When C16H18S2 (P-1) is calculated with r2SCAN+rVV10, the elastic modulus c44 is 6.0 GPa, the elastic modulus c55 is 7.0 GPa, the elastic modulus c66 is 5.0 GPa, the elastic modulus c14 is -0.2 GPa, the elastic modulus c15 is 1.1 GPa and the elastic modulus c16 is 1.3 GPa. We ran r²SCAN on Ca2Sc3S6 (C2/m) and found that its elastic modulus c46 is 13.5 GPa.